Simulation summary

| Formula | Functional | Remark | E$_{segr}$ vs the same defect in bulk NiAl (<0 = bound) [eV] |
|---|---|---|---|
| diffusion of the interstitial C along the Σ7 (321)[-111] symmetric tilt grain boundary in CsCl-type NiAl | RPBE | not checked against measurements | -1.46 |